## Ti3MnGa2C2 [P3m1]
r2SCAN results
average Bader charge of Ti: 1.50 e
average Bader charge of Mn: 0.85 e
average Bader charge of Ga: -0.79 e
average Bader charge of C: -1.87 e

## ordered WSe0.5S1.5 [Pm]
r²SCAN+rVV10 results
average Bader charge of W: 1.38 e
average Bader charge of Se: -0.52 e
average Bader charge of S: -0.75 e

## Y3MgIr2PdZn2 [Amm2]
r2SCAN results
average Bader charge of Y: 1.68 e
average Bader charge of Mg: 1.45 e
average Bader charge of Ir: -2.27 e
average Bader charge of Pd: -1.71 e
average Bader charge of Zn: -0.12 e

## Ag13Au3 [Amm2]
r2SCAN results
average Bader charge of Ag: 0.07 e
average Bader charge of Au: -0.32 e

## La2NF [R-3m]
r2SCAN results
average Bader charge of La: 1.39 e
average Bader charge of N: -1.87 e
average Bader charge of F: -0.91 e

## Sc2Zn16In [R3m]
r2SCAN results
average Bader charge of Sc: 1.52 e
average Bader charge of Zn: -0.18 e
average Bader charge of In: -0.17 e

## (C6H8N4)Cl2 [C2/m]
r²SCAN+rVV10 results
average Bader charge of C: 0.67 e
average Bader charge of H: 0.36 e
average Bader charge of N: -1.34 e
average Bader charge of Cl: -0.76 e

## K2NaBiCl6 [P2_1/c]
r²SCAN+rVV10 results
average Bader charge of K: 0.87 e
average Bader charge of Na: 0.88 e
average Bader charge of Bi: 1.76 e
average Bader charge of Cl: -0.73 e

## HfTaSe4 [C2/m]
r²SCAN+rVV10 results
average Bader charge of Hf: 1.99 e
average Bader charge of Ta: 1.79 e
average Bader charge of Se: -0.95 e

## Hf4SiC2As [P-6m2]
r2SCAN results
average Bader charge of Hf: 1.78 e
average Bader charge of Si: -1.25 e
average Bader charge of C: -2.21 e
average Bader charge of As: -1.44 e

## Mo2NiPt8 [C2/m]
r2SCAN results
average Bader charge of Mo: 1.10 e
average Bader charge of Ni: 0.50 e
average Bader charge of Pt: -0.34 e

## Y2RhPt3In2 [P3m1]
r2SCAN results
average Bader charge of Y: 1.80 e
average Bader charge of Rh: -0.93 e
average Bader charge of Pt: -1.27 e
average Bader charge of In: 0.57 e

## RuHBr4 [C2/c]
r²SCAN+rVV10 results
average Bader charge of Ru: 0.91 e
average Bader charge of H: 0.28 e
average Bader charge of Br: -0.30 e

## La3Fe4Si4 [I-43m]
r2SCAN results
average Bader charge of La: 1.38 e
average Bader charge of Fe: -0.06 e
average Bader charge of Si: -0.97 e

## TlFe2Br6 [C2]
r²SCAN+U+rVV10 results
average Bader charge of Tl: 0.72 e
average Bader charge of Fe: 1.30 e
average Bader charge of Br: -0.55 e

## Cu4O(PO4)2 [Pnma]
r²SCAN+U results
average Bader charge of Cu: 1.29 e
average Bader charge of P: 3.88 e
average Bader charge of O: -1.44 e

## MgCoRu2C [P4/mmm]
r2SCAN results
average Bader charge of Mg: 1.61 e
average Bader charge of Co: 0.23 e
average Bader charge of Ru: -0.35 e
average Bader charge of C: -1.13 e

## Ba2PdCuSb2 [P-6m2]
r²SCAN+rVV10 results
average Bader charge of Ba: 1.31 e
average Bader charge of Pd: -0.74 e
average Bader charge of Cu: -0.22 e
average Bader charge of Sb: -0.83 e

## SnNbO4 [Cm]
r2SCAN results
average Bader charge of Sn: 2.05 e
average Bader charge of Nb: 2.89 e
average Bader charge of O: -1.23 e

## C6H4Cl2CuN2 [P2_1/c]
r²SCAN+rVV10 results
average Bader charge of Cu: 1.04 e
average Bader charge of C: 0.35 e
average Bader charge of N: -1.28 e
average Bader charge of H: 0.14 e
average Bader charge of Cl: -0.59 e

## NiSb2Se4 [C2/m]
r²SCAN+rVV10 results
average Bader charge of Ni: 0.69 e
average Bader charge of Sb: 1.00 e
average Bader charge of Se: -0.67 e

## Pt5Sn [C2/m]
r2SCAN results
average Bader charge of Pt: -0.25 e
average Bader charge of Sn: 1.26 e

## KCu2Sc3Se6 [C2/m]
r2SCAN results
average Bader charge of K: 0.87 e
average Bader charge of Cu: 0.32 e
average Bader charge of Sc: 1.78 e
average Bader charge of Se: -1.14 e

## ZrCoZn3 [P2_1/m]
r2SCAN results
average Bader charge of Zr: 1.48 e
average Bader charge of Co: -0.49 e
average Bader charge of Zn: -0.33 e

## NbCoB [P2_1/m]
r2SCAN results
average Bader charge of Nb: 1.35 e
average Bader charge of Co: -0.27 e
average Bader charge of B: -1.08 e

## PaCuP2 [I4/mmm]
r2SCAN results
average Bader charge of Pa: 1.81 e
average Bader charge of Cu: 0.14 e
average Bader charge of P: -0.98 e

## TiVMo4 [C2/m]
r2SCAN results
average Bader charge of Ti: 1.14 e
average Bader charge of V: 0.64 e
average Bader charge of Mo: -0.45 e

## KNpS3 [Pm-3m]
r²SCAN+rVV10 results
average Bader charge of K: 0.87 e
average Bader charge of Np: 2.01 e
average Bader charge of S: -0.96 e

## K3CuCl5 [I422]
r²SCAN+U+rVV10 results
average Bader charge of K: 0.86 e
average Bader charge of Cu: 0.98 e
average Bader charge of Cl: -0.72 e

## BaSn(PO4)2 [P-3]
r2SCAN results
average Bader charge of Ba: 1.71 e
average Bader charge of Sn: 2.75 e
average Bader charge of P: 3.89 e
average Bader charge of O: -1.53 e

## NaPmSe2 [R-3m]
r²SCAN+rVV10 results
average Bader charge of Na: 0.86 e
average Bader charge of Pm: 1.87 e
average Bader charge of Se: -1.37 e

## Li4Ga3Si3O12Cl [P-43n]
r2SCAN results
average Bader charge of Li: 0.91 e
average Bader charge of Ga: 1.98 e
average Bader charge of Si: 3.32 e
average Bader charge of O: -1.55 e
average Bader charge of Cl: -0.90 e